AlN (space group R3m)
functional: MVS
directionally averaged hole effective mass (harmonic mean): 0.764 m_0

N (space group P6₃/mmc, #194), (0001) biaxial strain, ε = +1%
functional: DFT-LDA
directionally averaged hole effective mass (harmonic mean): 2.430 m_0
strain energy: -0.069 meV per atom
direction-averaged in-plane stress σ_ip (positive for tension): 0.060 GPa